Calculated properties

[PBE+D4] InN (space group F-43m), (110) surface, 8.9 Å film (remark: doubtful: it includes the strain energy of another functional's geometry): surface energy = 1.6 J/m2